Calculated properties

a-In-Zn-O (cation ratio In:Zn = 2:1), 12 O atoms (those within 4 Å of the defect) at interstitial H (charge -1; as H on metal; nearest metals Zn at 1.6 Å, Zn at 1.7 Å, In at 2.9 Å, In at 3.3 Å and Zn at 3.6 Å) by r2SCAN meta-GGA (remark: not checked against measurements; a learned potential made the glass; usually not the lowest form at this charge; includes a lasting rearrangement of the glass; without the cell's charged background, about 0.2 eV higher per unit of positive charge) → initial-state contribution to the mean oxygen 1s binding-energy shift from the same atoms in the absence of the defect 0.16 eV
a-In-Ga-O (cation ratio In:Ga = 1:2), 13 O atoms (those within 4 Å of the defect) at an O vacancy (charge +2; the missing O was bonded to 2 In and 1 Ga; nearest metals Ga at 2.1 Å, In at 2.2 Å, In at 2.4 Å, Ga at 2.9 Å and Ga at 3.4 Å) by r2SCAN meta-GGA (remark: not checked against measurements; a learned potential made the glass; without the cell's charged background, about 0.2 eV higher per unit of positive charge) → initial-state contribution to the mean oxygen 1s binding-energy shift from the same atoms in the absence of the defect 0.06 eV
a-Ga-Zn-O (cation ratio Ga:Zn = 5:1), 14 O atoms (those within 4 Å of the defect) at an O vacancy (charge 0; the missing O was bonded to 3 Ga; nearest metals Ga at 1.5 Å, Ga at 1.7 Å, Ga at 2.9 Å, Ga at 3.0 Å and Zn at 3.5 Å) by r2SCAN meta-GGA (remark: not checked against measurements; a learned potential made the glass) → initial-state contribution to the mean oxygen 1s binding-energy shift from the same atoms in the absence of the defect -0.06 eV
a-In-Zn-O (cation ratio In:Zn = 1:2), 12 O atoms (those within 4 Å of the defect) at an O vacancy (charge +2; the missing O was bonded to 1 In and 3 Zn; nearest metals Zn at 1.9 Å, Zn at 2.3 Å, In at 2.3 Å, Zn at 2.6 Å and Zn at 2.9 Å) by r2SCAN meta-GGA (remark: not checked against measurements; a learned potential made the glass; without the cell's charged background, about 0.2 eV higher per unit of positive charge) → initial-state contribution to the mean oxygen 1s binding-energy shift from the same atoms in the absence of the defect 0.09 eV